With r²SCAN, we obtain for the (012) facet of Sr2La2MgRuO8 (P-1) (terminated by 1.5 O (out of 4 O), with Sr2La2MgRuO4 beneath) a work function of 3.4 eV. Calculations on B on Ga's site next to interstitial H in zinc-blende GaAs (F-43m) with HSE06 (remark: shallow levels aren't counted) yield a highest stable charge of 1 e and a lowest stable charge of -1 e.